* BaCdPF in P4/nmm: DFT-r2SCAN magnetic moment per atom 0.00 Bohr magnetons per atom
* Hf3ON3 in Pm-3m: DFT-r2SCAN magnetic moment per atom 0.00 Bohr magnetons per atom